Computed values

Ga₂CdO₄ in R3m | DFT (PBEsol) (remark: doubtful) | hole effective mass (harmonic mean over directions): 1.931 m₀
rhombohedral BN, free-standing 2D crystal, number of layers: 1 | r2SCAN+rVV10 | ΔE_f: -1.4 eV atom⁻¹
Ge2Sb2Te5 in Cm, neutral Te vacancy (site 4 of 5), 36-atom cell, from the pure elements | r2SCAN+rVV10 (remark: doubtful: it includes the strain energy of another functional's geometry) | formation energy: 1.7 eV
Nb3S4 in P63/m, (0001) surface, 6.7 Å film | r2SCAN+SOC | calculated bandgap energy: 0.0 eV [expt.: bulk Nb3S4 (P63/m): band gap 0 eV (a metal, no gap)]